Si in place of one Mo atom 3.1 Å below the Si-terminated tetragonal MoSi2(112) surface by rev-vdW-DF2 (remark: this method missed its lab check on pure metals) -> substitutional formation energy E_form (Si supplied by solid silicon, Mo removed to solid molybdenum) 3.33 eV, impurity segregation energy, E(this site) − E(same site type 5.0 Å deep) -0.70 eV